Computed values

1. TmCoGa5 (space group P4/mmm): r2SCAN field gradient Vzz (Co) -0.31 ×10²¹ V/m², field gradient's asymmetry (Co) 0.00, quadrupole coupling size (Co) 3.15 MHz, highest NQR line (Co) 0.674 MHz
2. Fe4Pd15Sn (space group P4/mmm): r2SCAN field gradient Vzz (Sn) 0.48 ×10²¹ V/m², field gradient's asymmetry (Sn) 0.00
3. SrMgAl2Ge2 (space group P-3m1): r2SCAN field gradient Vzz (Sr) -0.89 ×10²¹ V/m², field gradient's asymmetry (Sr) 0.00, quadrupole coupling size (Sr) 6.55 MHz, highest NQR line (Sr) 1.09 MHz, field gradient Vzz (Mg) 0.58 ×10²¹ V/m², field gradient's asymmetry (Mg) 0.00
4. Sc2AlCrO6 (space group R3): r2SCAN+U field gradient Vzz (Al) 0.24 ×10²¹ V/m², field gradient's asymmetry (Al) 0.00, quadrupole coupling size (Al) 0.851 MHz, highest NQR line (Al) 0.255 MHz, field gradient Vzz (Cr) 0.039 ×10²¹ V/m², field gradient's asymmetry (Cr) 0.00
5. La2Pd3InSi4 (space group P-4m2): r2SCAN field gradient Vzz (La) 5.68 ×10²¹ V/m², field gradient's asymmetry (La) 0.60, quadrupole coupling size (La) 28.3 MHz, highest NQR line (La) 5.84 MHz, field gradient Vzz (In) -6.99 ×10²¹ V/m², field gradient's asymmetry (In) 0.00
6. Ca3UO6 (space group P21/c): r2SCAN field gradient Vzz (U) 20.4 ×10²¹ V/m², field gradient's asymmetry (U) 0.53
7. NaAg2GaF6 (space group P21/c): r2SCAN field gradient Vzz (Ga) -0.35 ×10²¹ V/m², field gradient's asymmetry (Ga) 0.73, quadrupole coupling size (Ga) 1.44 MHz, highest NQR line (Ga) 0.783 MHz
8. C12H13N3O (space group P-1): r2SCAN+rVV10 field gradient Vzz (O) -16.4 ×10²¹ V/m², field gradient's asymmetry (O) 0.06, quadrupole coupling size (O) 10.2 MHz, highest NQR line (O) 3.05 MHz